Calculated properties

Bi2Rh2Sr in P21/m, (010) surface plane, 7.1 Å film | DFT-r2SCAN | workfunction: 3.80 eV
AsBiRu in P21/c, (010) surface plane, 12.9 Å film | r²SCAN+SOC | workfunction: 4.50 eV
Hf5Rh4Ru, film with its surfaces parallel to the (110) planes, about 9 Å thick | DFT-HSE06 | workfunction: 4.13 eV
Au3GeSb in P-1, (010) surface plane, 18.7 Å film | vdW-DF2 | workfunction: 4.85 eV